First-principles data

Q: What does HSE06 give for Ca4Zn4As3PH4 [Cm] (remark: doubtful: it includes the strain energy of another functional's geometry)?
A: The CaZnPH–CaZnAsH mixing energy (P63mc endmembers as reference) is 1.809 meV atom⁻¹.